Simulation summary

| crystal | symmetry | system | theory | remark | result |
|---|---|---|---|---|---|
| Ga2AlN2P | P3m1 | Fe_Ga defect (next to 4 N), 1-in-8 replacement | PBEsol | - | density of states within about 0.4 eV of the Fermi level 0.201 states/eV per atom; spin polarisation near the Fermi level -63.04 %; net spin moment of the cell 4.274 μB; largest spin moment on one atom 3.253 μB |
| Ti6FeIn2 | P-62m | Fe_In^{0} defect, relative to the pure elements, supercell of 27 atoms | PBEsol | - | formation energy 0.8 eV |
| Rh2CoAl | Fm-3m | (110) surface, 8.3 Å slab | r2SCAN | - | net magnetic moment 0.8 μB per atom |
| Zr2Pd2Cu2GaAl | P-4m2 | V_Cu^{0} defect, cell size N_atoms = 32 | PBEsol | - | density of states within about 0.4 eV of the Fermi level 0.464 states/eV per atom |
| CsMnBr3 | P63/mmc | neutral Cs vacancy, 30-atom cell | PBEsol+U | not the ground state | net spin moment of the cell 29 μB; largest spin moment on one atom 4.540 μB |
| BaPtPdAl2 | Cmme | (110) surface, 4.5 Å slab | HISS | - | work function 2.4 eV |
| LaPdCuSn2 | P2_1/m | (010) surface, 8.9 Å slab | HSE06 | - | calculated band gap 0.0 eV |
| K2PbZrSe4 | P2/m | Ag_K defect (site 1 of 2), 1-in-8 replacement | HSE06 | - | calculated widest gap near the Fermi level 1.072 eV; calculated gap between filled and empty levels 1.072 eV |
| Co4PtNi | P6/mmm | V_Pt^{0} defect, cell size N_atoms = 36 | r2SCAN | doubtful | net spin moment of the cell 53.64 μB |
| ScPdAuZn | F-43m | (110) surface, 13.5 Å slab | r2SCAN+D3(BJ) | - | work function 4.1 eV |
| Na3Ca3AlAs4 | P63mc | Se substituting for As (4-fold site), 1 in 16 | HSE06 | - | calculated widest gap near the Fermi level 1.489 eV; calculated gap between filled and empty levels 0.000 eV |
| Sc4PSe2S | P2/m | - | r2SCAN+rVV10 | - | density of states within about 0.4 eV of the Fermi level 0.444 states/eV per atom |
| FeAu4 | - | slab model of the (101) surface, approx. thickness: 8 Å, orientation: {551} (parent cubic basis), substitution: Hg for outermost Au | rMS-RPBEl | - | net magnetic moment 0.6 μB per atom |
| SrCaRhGa | R3m | (11-20) surface, 6.4 Å slab | PET-OMAD-S (machine-learned potential) | - | surface energy 0.7 J/m² |
| Ba2MgSbO6 | Fm-3m | P_Sb defect, 1-in-4 replacement | r2SCAN | - | lattice constant a 8.124 Å; mean distance from the doped site to its 6 nearest neighbours 1.708 Å; change in volume per atom -2.523 % |
| BeZnS2 | - | slab model of the (010) surface, slab thickness ca. 7 Å, Miller indices {110} referred to the underlying cubic lattice | r2SCAN | - | electron affinity 3.0 eV |
| Ag4BiSb | F-43m | N_i^{0} defect, relative to the pure elements, supercell of 24 atoms | TM | doubtful: it includes the strain energy of another functional's geometry | formation energy 2.2 eV |
| Mg2RuFeO6 | R3 | V_Mg^{0} defect (site 1 of 2), cell size N_atoms = 40 | PBEsol | doubtful | net spin moment of the cell 6 μB; largest spin moment on one atom 2.842 μB |
| Zr3C2 | R-3m | (11-20) surface, 8.3 Å slab | r2SCAN+SOC | - | surface energy 2.6 J/m² |
| Cd3Hg2S3Se2 | C2 | (100) surface, 9.4 Å film | r2SCAN | - | electron affinity 4.6 eV |
| Cu8Si | I4/mmm | - | PET-OMat-S (machine-learned potential) | - | formation energy 0.0 eV per atom |
| Hf2ZrSnS8 | Pm | - | r2SCAN+rVV10 | doubtful: it includes the strain energy of another functional's geometry | formation energy -1.5 eV per atom |
| chalcopyrite CdSiAs2 | I-42d | - | GLLB-SC | - | hole mass (harmonic mean over directions) 0.162 m_e |
| Li2CaI4 | C2/m | - | LDA | - | mean electron effective mass 0.83 electron masses |